{"compound": "rhombohedral lanthanum aluminate", "system": "substitutional Be on the La site (Be_La)", "method": "DFT-r2SCAN", "Q_Bader(Be), q = +1 [e]": 1.76, "Q_Bader(Be), q = -1 [e]": 1.75}